Simulation summary

According to r2SCAN with HSE06 band edges, a Cl substitutional on O (Cl_O) in zinc orthostannate [Cmmm] (Wyckoff site 4g, x = 0.25, y = 0, z = 0, growth conditions minimizing the defect's E_form) (remark: further charges may be stable) has a defect formation enthalpy with the Fermi energy at midgap of 0.27 eV.

At the r2SCAN with HSE06 band edges level, a S-on-O antisite defect (S_O) in K3O3SV [P21/m] (Wyckoff 2e, fractional coordinates (0.69, 0.25, 0.52), defect formation energy minimized over allowed chemical potentials) (remark: further charges may be stable) shows a defect formation enthalpy with the Fermi energy at midgap of 0.38 eV.

At the r2SCAN with HSE06 band edges level, Li vacancy in LiTaO3 [Pnma] (in the growth that favours it most) (remark: further charges may be stable) shows a defect formation enthalpy with the Fermi energy at midgap of 0.91 eV.

According to r2SCAN with HSE06 band edges, a S substitutional on F (S_F) in B6F2O11Sr3 [P21] (Wyck. 2a, frac. coords. 0.37 0.92 0.39, most defect-favoring growth limit) has a defect formation enthalpy with the Fermi energy at midgap of 0.85 eV.

According to r2SCAN with HSE06 band edges, a Ti substitutional on Al (Ti_Al) in AlLiO6Si2 [C2/c] (in the growth regime where the defect forms most readily) has a defect formation enthalpy with the Fermi energy at midgap of -0.18 eV.

According to r2SCAN with HSE06 band edges, Al on In's site in In3AlN4 [Cm] (site 2a at 0 0 0, in equilibrium with the phases into which the crystal would decompose) has a defect formation enthalpy with the Fermi energy at midgap of 0.10 eV.

At the r2SCAN with HSE06 band edges level, a Cr substitutional on Hf (Cr_Hf) in hafnium oxide [Pca21] (in the growth regime where the defect forms most readily) shows a defect formation enthalpy with the Fermi energy at midgap of 0.39 eV.

According to r2SCAN with HSE06 band edges, an Al substitutional on Ti (Al_Ti) in GeO4Ti [P21/c] (in the growth regime where the defect forms most readily) has a defect formation enthalpy with the Fermi energy at midgap of 0.18 eV.